| crystal | space group | method | heat of formation [eV atom⁻¹] |
|---|---|---|---|
| tantalum monosulfide | P6$_{3}$/mmc | DFT-LDA | -1.0 |
| BaZn2Si2 | P-3m1 | DFT (r2SCAN) | -0.1 |